Simulation summary

Q: What does DFT (PBEsol) give for Mg₂NF (I4₁/amd)?
A: The formation enthalpy is -1.88 eV/atom.

Q: What does MACE-MPA-0 (machine-learned potential) give for Cd₃Be₃SSe₅ (Cm)?
A: The min. optical phonon freq. at Γ (imag. as negative) is 34.31 cm^-1.

Task: estimate the r2SCAN meta-GGA result for Cd3Zn5Te8 (R3m) (at 4.5 GPa).
Answer: atomic volume 28.5 Å³ per atom

Task: estimate the PET-OMAD-S (machine-learned potential) result for TiAl₂ (Pmmn) (under biaxial strain of -1.5% in the (001) plane).
Answer: E_strain 4.189 meV atom⁻¹ and mean in-plane normal stress in the tension-positive convention -2.797 GPa

Task: estimate the WC result for ordered Si₀.₅Sn₀.₅ (Pnnm).
Answer: calculated minimum vertical band gap 0.550 eV

Q: What does r2SCAN+D3(BJ)-ATM give for C₄H₁₂Br₂CuN₂₀ (P4nc)?
A: The atomic volume is 10.7 Å³ per atom.

Task: estimate the r2SCAN meta-GGA result for TiCoSi (P6̄2m) (applied [112̄0]–[0001] shear of +1.5%).
Answer: DOS near EF (about ±0.2 eV) 0.656 states/eV per atom, E_strain 1.253 meV atom⁻¹ and shear component of the stress tensor 2.091 GPa

Task: estimate the HSE06+D3 result for InGa₇Te₂Se₆ (P3m1) (under biaxial strain of +2.4% in the (0001) plane) (remark: doubtful: the cell may not be fully relaxed).
Answer: calculated bandgap 0.79 eV